Calculated properties

Task: estimate the DFT-PBEsol result for ordered Sc0.25In0.25Al0.5N in C2/m.
Answer: frequency of the lowest Γ-point optical mode (negative values denote imaginary frequencies) 163.8 1/cm, mean electronic dielectric constant ε_∞ 7.522, average κ_L at 300 K 12.21 W/(m·K), κ_l,avg (300 K, no isotope scattering) 12.22 W/(m·K) and polarization-averaged long-wavelength refractive index 2.743

Q: What does HSE06+D3(BJ) give for In2Bi2S5 in P-3m1 (on the lattice of In2Bi2Se5)?
A: The near-Fermi-level density of states (DOS, window half-width ≈ 0.2 eV) is 0.158 states/eV per atom.